Computed values

TM run on MoTaS3Se (space group Pmc21, no. 26) finished: near-Fermi-level density of states (DOS, window half-width ≈ 0.4 eV) = 0.458 states/eV per atom
r²SCAN run on Cu3Hf (space group Pm-3m, no. 221) finished: near-Fermi-level density of states (DOS, window half-width ≈ 0.4 eV) = 0.891 states/eV per atom